Simulation summary

[r2SCAN meta-GGA] In2NaI3 in Immm, -1.5% biaxial strain parallel to (010): first-shell Na bond distance (max.) = 3.441 Å, lattice strain Δd/d0 of the (010) planes = 0.429 %
[r2SCAN meta-GGA] BiYNa2Te4 in P2/m, -1% biaxial strain parallel to (100): first-shell Na bond distance (max.) = 3.260 Å, lattice strain Δd/d0 of the (100) planes = 0.772 %